{"compound": "o-hafnium dioxide", "space_group": "No. 29", "system": "N–H complex (N_O–Hᵢ), charge +1, spin 1/2, on the O site with 3 Hf at a mean 2.10 Å, about C1 symmetry, nucleus: Hf with 6 O at 2.02 to 2.21 Å and 1 N at 2.49 Å, 2.49 Å from the atom with the most spin", "method": "r2SCAN on HSE06 geometries", "remark": "this charge is never the stable one; the electron may be partly the host's own; the isotropic part lacks core polarization", "A_iso(¹⁷⁷Hf) [MHz]": 8.32, "dipolar ¹⁷⁷Hf hyperfine coupling constant T (A∥ = a_iso + 2T) [MHz]": 7.28}